Calculated properties

Q: What does hybrid DFT (HSE06) give for AlSi4C4N (space group Cmc21)?
A: The E_f is -0.50 eV atom⁻¹.

Q: What does hybrid DFT (HSE06) give for HfAs2O7 (space group P63/m)?
A: The net magnetization is 0.00 μ_B/atom.

Q: What does DFT (r2SCAN) give for Tl2WO4 (space group Pnma)?
A: The average volume per atom is 20.4 Å³/atom.

Q: What does DFT (PBEsol) give for Re₂SiO₆ (space group P3̄1m)?
A: The shear modulus is 205 GPa and the Young's modulus is 508 GPa.

Q: What does DFT (r2SCAN) give for Nb₆PtAl (space group Pm3̄) (remark: the magnetic order is undecided)?
A: The net magnetization is 0.10 μ_B/atom.

Task: estimate the DFT (r2SCAN) result for Lu₃O₄F (space group C2/m).
Answer: average volume per atom 12.7 Å³/atom

Task: estimate the r2SCAN, for the best-conducting or the mean polarisation result for 1T-silicon ditelluride (wavelength: 1240, thickness: 10) (remark: above a zero of ε1 at 1.17 eV that is too damped to count).
Answer: lowest plasmon energy (best-conducting or mean polarization) 17.66 eV

Task: estimate the DFT (r2SCAN) result for ordered Ge₀.₂Si₀.₈C(101) (space group I4̄) (remark: may be polar).
Answer: surface energy σ 3.35 J/m2

Task: estimate the r2SCAN+U result for Li₄Ge₉O₂₀ (space group I4₁/a).
Answer: net magnetization 0.00 μ_B/atom

Task: estimate the DFT (r2SCAN) result for TaNiIr(201) (space group Pnma) (nonmagnetic calculation).
Answer: surface energy σ 2.64 J/m2

Q: What does DFT (r2SCAN) give for BaSc2Si2O8 (space group R-3)?
A: The net magnetization is 0.00 μ_B/atom.

Task: estimate the DFT (r2SCAN) result for Zr₅Bi₃S (space group P6₃/mcm).
Answer: rms group velocity of electrons at the Fermi energy 3.81 10⁵ m/s, plasma energy along the a direction 2.26 eV, plasma frequency along the b axis 2.26 eV and ωp (E ∥ c) 3.53 eV

Task: estimate the Boltzmann equation in the hybrid HSE06 result for Cs₄FeRuO₆ (space group C2) (temperature: 300) (remark: without scattering by spins).
Answer: directionally averaged HSE06 κL at room temperature 0.60 W/m-K, HSE06 Boltzmann-transport lattice thermal conductivity κl along the poorest-conducting direction at room temperature 0.41 W/m-K and ratio of κL along the most conductive direction to that along the least conductive at room temperature (Boltzmann transport, HSE06) 2.24

Task: estimate the Boltzmann equation in PET-MAD, on a structure that the potential relaxed and DFT didn't result for LaTiSbO6 (space group P-6c2) (temperature: 300).
Answer: isotropic average of the lattice thermal conductivity κl at room temperature from MLP-based BTE calculations 6.38 W/m-K, κph at room temperature along the most thermally conductive direction, from the BTE using a machine learning potential (MLP) 6.84 W/m-K, lattice contribution to the thermal conductivity at room temperature, minimized over direction (Boltzmann equation, ML interatomic potential) 6.15 W/m-K, max-to-min anisotropy ratio of the phonon thermal conductivity at room temperature from BTE calculations with a machine-learned force field 1.11, mean lattice contribution to the thermal conductivity at room temperature with all elements monoisotopic (Boltzmann equation, machine-learnt potential) 6.42 W/m-K and average phonon broadening relative to mode frequency at room temperature from the BTE with a machine-learning force field 1.73 %

Q: What does r2SCAN+rVV10 give for IrSbAs (space group P21/c)?
A: The E_f is -0.52 eV atom⁻¹.

Task: estimate the r2SCAN+rVV10 result for AlHfTe₃(011̄5) (space group R3̄).
Answer: surface energy σ 0.30 J/m2

Task: estimate the hybrid DFT (HSE06) result for AgIr2S4 (space group C2/m).
Answer: electronic dielectric constant 11.57, min ω_opt(Γ) 35 cm⁻¹ and highest phonon frequency at Γ with the non-analytical term correction 431 cm⁻¹

Q: What does DFT (r2SCAN) give for Ru₂VSi(102) (space group P4/mmm)?
A: The surface energy σ is 2.34 J/m2.

Q: What does phonons alone in r2SCAN, at 300 K give for KZn₁₃ (space group Fm3̄c) (spin-orbit: if heavy)?
A: The phonon contribution to the electrical resistivity at room temperature at the r2SCAN level, with any spin-orbit coupling (SOC) correction included is 14.02 uOhm cm and the electron λ_mfp (300 K, r2SCAN, any SOC correction applied) is 23.1 nm.

Task: estimate the DFT (r2SCAN) result for LuZrHgTl₅(113) (space group P4/mmm).
Answer: surface energy σ 0.59 J/m2

Q: What does phonons at Γ and the response to a field (r2SCAN+rVV10) give for ordered In₀.₅Ga₀.₅Te (space group R3m) (temperature: 600, bands: hse06, carriers: electrons, doping: 19)?
A: The static relative permittivity supplied to AMSET is 10.9 and the effective POP energy is 22 meV.

Q: What does r2SCAN's bands fitted to HSE06's (with spin-orbit coupling) give for Na₂In₂Bi₂Sb₅As (space group Pm)?
A: The energy gap Eg of the band structure used, at the HSE06+SOC level is 0.16 eV.

Q: What does phonons alone in r2SCAN, at 300 K give for ScMgAu₂ (space group P4/mmm)?
A: The electron mean free path λ at room temperature (r2SCAN) is 7.5 nm.

Task: estimate the DFT (r2SCAN) result for ordered In₀.₅Ga₀.₅F₃ (space group Pn3̄).
Answer: shear modulus 32 GPa and Young's modulus 74 GPa